Computed values

DFT-LDA gives KLaO2 (P63/mmc) a Debye characteristic temperature from elastic data of 342.6 K.
GGA-PBEsol gives BiLi$_2$Rb (Pmmn, #59) a Debye characteristic temperature from elastic data of 164.8 K.